Computed values

When the band of the symmetric N-C stretch of CH3 bonded to N (3 modes per cell) at the reacting site after the step Hf-O-H* + Hf(NMe2)4 → Hf-O-Hf(NMe2)3* + HNMe2 (earlier: HfCl4 binds at O-H and loses Cl as HCl, then H2O replaces the grafted group's Cl with OH, releasing HCl (three times)) on α-cristobalite SiO2(101) with 4.9 single silanols per nm² (1.6 nm² cell) is calculated with r²SCAN+rVV10 (remark: the product may have lower forms), the average length of the stretching bonds is 1.454 Å, the axial component of the bond's Cartesian interatomic force constant is 19.8 eV/Å² and the weight of the assigned motion in the band is 77 %.
We ran PBEsol on the band of the Ga-O stretch of OH bonded to Ga and Hf (mixed with the Hf-O stretch of OH bonded to Ga and Hf; one mode per cell) at the reacting site after the step O-HfCl3* + H2O → O-HfCl2(OH)* + HCl (earlier: HfCl4 binds at O-H and loses Cl as HCl) on amorphous InGaZnO4 surface model (OH coverage = 6.9 nm⁻²) (supercell cross-section 1.2 nm²) (remark: one small patch, and a learned potential made the glass; other bonds also changed, which the equation doesn't show; the product may have lower forms) and found that its average length of the stretching bonds is 1.970 Å.
When the band of the O-H stretch of hydrogen-bonded OH bonded to two Hf (one mode per cell) at the reacting site after the step O-H* + HfCp2Cl2 → O-Hf(C5H5)2Cl* + HCl on hydroxylated (-111) surface of monoclinic HfO2 with 2.3 terminal OH/nm² and 2.3 bridging OH/nm² (supercell cross-section 1.3 nm²) is calculated with PBEsol (remark: the product may have lower forms), the average length of the stretching bonds is 1.000 Å.
When the band of the Hf-N stretch of N bonded to two C and Hf (3 modes per cell) at the reacting site after the step O-H* + Hf(NEtMe)4 → O-Hf(NEtMe)3* + HNEtMe on OH/H-terminated Si(100)-(2×1) (one of each per dimer, all OH on the same side of the dimer row) (supercell cross-section 1.2 nm²) is calculated with r²SCAN+rVV10 (remark: the product may have lower forms), the average length of the stretching bonds is 2.034 Å, the axial component of the bond's Cartesian interatomic force constant is 18.0 eV/Å² and the weight of the assigned motion in the band is 33 %.